DFT results

compound, method, remark, result
P63/mmc PtSn(10-10) on P6/mmm YSi2(10-11), r²SCAN+rVV10, -, ideal work of separation 1.55 J m-2; closest atomic contact across the interface 2.43 angstrom; contact potential difference Φ(PtSn) − Φ(YSi2) 0.40 eV
P-6m2 WC(10-10) on P63/mmc AuSn(10-10), r²SCAN+rVV10, -, ideal work of separation 1.63 J m-2; closest atomic contact across the interface 2.18 angstrom; contact potential difference Φ(WC) − Φ(AuSn) 1.14 eV
Ni(111) on HfO2(001) (baddeleyite structure), r²SCAN+rVV10, this method failed a lab check: a work of adhesion's change between two substrates, "ideal work of separation 1.63 J m-2; effective work of adhesion min(W_sep, 2γ_metal) 1.63 J m-2; Young's contact angle 110 °"
ZrC(100)/ZrSiSe(001) interface, r²SCAN+rVV10, -, ideal work of separation 0.63 J m-2; closest atomic contact across the interface 3.11 angstrom; contact potential difference Φ(ZrC) − Φ(ZrSiSe) -1.06 eV